Calculated properties

When Zr₆PdSb₂ (space group P-62m, No. 189) is calculated with DFT-r2SCAN, the n(Zr 4d) per atom summed over filled states is 3.1, the centre of gravity of the occupied Zr 4d states with respect to the Fermi energy is -1.70 eV, the n(Pd 4d) per atom summed over filled states is 9.0, the centre of gravity of the occupied Pd 4d states with respect to the Fermi energy is -4.24 eV, the n(Sb 5s) per atom summed over filled states is 1.5 and the centre of gravity of the occupied Sb 5s states with respect to the Fermi energy is -10.23 eV.
When Nb5Ga4 (space group P63/mcm) is calculated with DFT-r2SCAN, the n(Nb 4d) per atom summed over filled states is 4.3, the centre of gravity of the occupied Nb 4d states with respect to the Fermi energy is -2.10 eV, the n(Ga 4s) per atom summed over filled states is 1.0, the centre of gravity of the occupied Ga 4s states with respect to the Fermi energy is -6.90 eV, the n(Ga 4p) per atom summed over filled states is 2.2 and the centre of gravity of the occupied Ga 4p states with respect to the Fermi energy is -2.78 eV.